DFT results

* BaZr2Bi2 (I4/mmm): r²SCAN+rVV10 Zr quadrupolar coupling constant CQ (absolute value) 21.0 MHz, highest zero-field quadrupole resonance frequency of the Zr nuclei 6.22 MHz, EFG tensor eigenvalue Vzz for Bi 23.3 ×10²¹ V/m², quadrupole asymmetry parameter for bismuth 0.24, Bi quadrupolar coupling constant CQ (absolute value) 238 MHz, highest zero-field quadrupole resonance frequency of the Bi nuclei 39.4 MHz
* RbCuIrBr6 (C2): r²SCAN+rVV10 Cu quadrupolar coupling constant CQ (absolute value) 86.8 MHz, highest zero-field quadrupole resonance frequency of the Cu nuclei 43.4 MHz